Calculated properties

At the r2SCAN meta-GGA level, Pbca-phase ZrO₂:Sr (Sr on 3.12% of cation sites) with compensating vacancies on 1.56% and further uncompensated vacancies on 3.12% of O sites (stress-free, one quasi-random Zr31SrO61 cell) (remark: not checked against measurements) shows an energy relative to the polar Pca21 phase of -8.5 meV per formula unit.